| Formula | Functional | Remark | Result |
|---|---|---|---|
| amorphous Sb33Te35Se32 | r²SCAN+rVV10 | a learned potential made the glass | harmonic vibrational heat capacity per unit mass at 100 K 0.184 kJ/(kg K); harmonic vibrational heat capacity per unit mass at 150 K 0.205 kJ/(kg K); harmonic vibrational heat capacity per unit mass at 200 K 0.214 kJ/(kg K); harmonic vibrational heat capacity per unit mass at 250 K 0.218 kJ/(kg K); harmonic vibrational heat capacity per unit mass at 300 K 0.221 kJ/(kg K); harmonic vibrational heat capacity per unit mass at 400 K 0.223 kJ/(kg K) |
| amorphous 57.1SiO2–37CaO–5.8La2O3 (mol%) | r²SCAN+rVV10 | a learned potential made the glass | dens. 3.24 g cm⁻³ |